optPBE-vdW gives NbVO₅ (#129) (remark: doubtful: it includes the strain energy of another functional's geometry) a formation energy per atom of -2.73 eV/atom.
GGA-PBEsol gives Zn₃Ga₅ (#166) a formation energy per atom of 0.05 eV/atom.
mBEEF predicts that SrMgO₂ (#152) has a formation energy per atom of -2.90 eV/atom.
HSE predicts that LaAgOSe (#129) has a formation energy per atom of -2.15 eV/atom.
DFT-LDA gives Ta₅Ga₂C₃ (#166) (remark: doubtful: it includes the strain energy of another functional's geometry) a formation energy per atom of -0.64 eV/atom.
GGA-PBEsol predicts that Rb₂OsO₂F₄ (#12) has a formation energy per atom of -2.07 eV/atom.
r²SCAN predicts that TiMnIrZn (F-43m) has a formation energy per atom of -0.53 eV/atom.
r²SCAN predicts that BaNi3 (R-3m) has a formation energy per atom of 0.02 eV/atom.
r²SCAN predicts that CrMn₂Al (#123) (remark: doubtful) has a formation energy per atom of -0.15 eV/atom.
OFR2 predicts that Ta₆NiGe₂ (#189) (remark: doubtful: it includes the strain energy of another functional's geometry) has a formation energy per atom of -0.29 eV/atom.
MS0 predicts that LaRhBN (#129) (remark: doubtful: it includes the strain energy of another functional's geometry) has a formation energy per atom of -1.16 eV/atom.
rev-vdW-DF2 gives a sheet of Hf3SnSe8 (P2/m) (1 layer) (remark: doubtful: it includes the strain energy of another functional's geometry) a formation energy per atom of -0.99 eV/atom.
rMS-RPBEl gives BiSb5Se6Te3 (Cm) (remark: doubtful: it includes the strain energy of another functional's geometry) a formation energy per atom of -0.14 eV/atom.
r²SCAN+rVV10 gives RuB2 (Pmmn) (remark: doubtful: it includes the strain energy of another functional's geometry) a formation energy per atom of -0.31 eV/atom.
r²SCAN gives Ba₄GeTeBr₂ (#10) a formation energy per atom of -1.77 eV/atom.
r²SCAN+rVV10 gives Ni₈N (#225) a formation energy per atom of 0.06 eV/atom.